When interstitial O at the (114)[1-10] symmetric tilt grain boundary in C11b WSi2 (one solute atom per 0.82 nm²) is calculated with GGA-PBEsol (remark: not checked against measurements), the free-surface minus interface segregation energy per solute atom (Rice-Wang, negative = embrittling), with the most stable site on either fracture surface is -2.22 eV.
When substitutional Ti on the Al site at the Σ5 (310)[001] symmetric tilt grain boundary in L1₂-ordered Al3Sc (one solute atom per 1.06 nm²) is calculated with GGA-PBEsol (remark: not checked against measurements), the free-surface minus interface segregation energy per solute atom (Rice-Wang, negative = embrittling), with the most stable site on either fracture surface is 0.83 eV.
When Cu substituting for Sc at the coincidence interface of Al3Sc(111) with two sheets of graphene (one solute atom per 0.87 nm², matched at 3:16 surface cells, rotated by 30°, graphene strained by 1.8% and 1.8%) is calculated with RPBE+D4 (remark: the same calculation in r2SCAN missed its lab check; an idealized interface, with no sites tried inside the graphene), the Rice-Wang strengthening energy per solute atom (positive = strengthening, negative = embrittling), solute remaining on the Al3Sc surface is 0.00 eV.
When In in fcc Cu at the Σ = 11 symmetric tilt boundary, GB plane (113), rotation axis [1-10] (one solute atom per 0.85 nm²) is calculated with GGA-PBEsol (remark: only its sign in r2SCAN was checked against measurements), the free-surface minus interface segregation energy per solute atom (Rice-Wang, negative = embrittling), with the most stable site on either fracture surface is -0.90 eV.
When hcp Ru Σ7 (0001) twist grain boundary containing W (one solute atom per 1.33 nm²) is calculated with r²SCAN (remark: only its sign was checked against measurements), the free-surface minus interface segregation energy per solute atom (Rice-Wang, negative = embrittling), with the most stable site on either fracture surface is -0.25 eV and the segregation-induced change in ideal work of fracture per unit area, solute at its most stable site on either fracture surface is -0.03 J/m2.
We ran r²SCAN on In segregated at the Σ5 (210)[001] symmetric tilt grain boundary in bcc Mo (one solute atom per 0.89 nm²) (remark: only its sign was checked against measurements) and found that its free-surface minus interface segregation energy per solute atom (Rice-Wang, negative = embrittling), with the most stable site on either fracture surface is -1.74 eV and its segregation-induced change in ideal work of fracture per unit area, solute at its most stable site on either fracture surface is -0.31 J/m2.
We ran r²SCAN on interfacial F in the Cu(111)/N-TiN(111) coincidence interface (N-terminated TiN) (one solute atom per 0.66 nm², matched at 4:3 surface cells, rotated by 30°, TiN strained by -2.4% and -2.4%) (remark: this method missed its lab check; an idealized interface, with no sites tried inside the TiN) and found that its Rice-Wang strengthening energy per solute atom (positive = strengthening, negative = embrittling), solute remaining on the TiN surface is -2.65 eV and its solute effect on work of separation, ΔW_sep per unit area, solute on the TiN cleavage surface is -0.64 J/m2.
When In at the coincidence interface of Cu(111) with β-Si3N4(0001) (one solute atom per 0.50 nm², matched at 9:1 surface cells, rotated by 0°, Si3N4 strained by -0.3% and -0.3%) is calculated with RPBE (remark: the same calculation in r2SCAN missed its lab check; an idealized interface, with no sites tried inside the Si3N4; the conductor would break within itself first; the fracture surfaces are metastable), the Rice-Wang change in work of separation per solute atom, solute on the Cu fracture surface (negative if embrittling) is -0.69 eV.
We ran r²SCAN on Ir (fcc) sigma-9 (114)[1-10] symmetric tilt boundary containing Si (one solute atom per 1.25 nm²) (remark: only its sign was checked against measurements; the parted cell's thin grains changed as it relaxed) and found that its free-surface minus interface segregation energy per solute atom (Rice-Wang, negative = embrittling), with the most stable site on either fracture surface is -0.95 eV and its segregation-induced change in ideal work of fracture per unit area, solute at its most stable site on either fracture surface is -0.12 J/m2.
We ran r²SCAN on interfacial B in the Rh(111)/Ti-TiN(111) coincidence interface (Ti-terminated TiN) (one solute atom per 1.00 nm², matched at 16:13 surface cells, rotated by 13.9°, TiN strained by -0.4% and -0.4%) (remark: this method missed its lab check; an idealized interface, with no sites tried inside the TiN; the conductor would break within itself first) and found that its Rice-Wang change in work of separation per solute atom, solute on the Rh fracture surface (negative if embrittling) is -0.06 eV and its areal change in interface separation energy caused by the solute, solute left on the Rh surface is -0.01 J/m2.
We ran RPBE on RhAl(110)/SiO2(0001) coincidence interface (α-quartz, O-terminated), S on Rh site (one solute atom per 1.25 nm², matched at 10:6 surface cells, rotated by 0°, SiO2 strained by 0.9% and -1.1%) (remark: the same calculation in r2SCAN missed its lab check; an idealized interface, with no sites tried inside the SiO2; the partner has distorted; the fracture surfaces are metastable; the conductor would break within itself first; the bare oxygen-rich face may have a lower form) and found that its Rice-Wang strengthening energy per solute atom (positive = strengthening, negative = embrittling), solute remaining on the RhAl surface is -0.68 eV.
When Cl at the coincidence interface of Mo(110) with N-terminated TiN(111) (one solute atom per 0.98 nm², matched at 14:13 surface cells, rotated by 0.8°, TiN strained by 0.2% and -2.7%) is calculated with RPBE (remark: the same calculation in r2SCAN missed its lab check; an idealized interface, with no sites tried inside the TiN; the fracture surfaces are metastable), the Rice-Wang strengthening energy per solute atom (positive = strengthening, negative = embrittling), solute remaining on the TiN surface is -3.78 eV.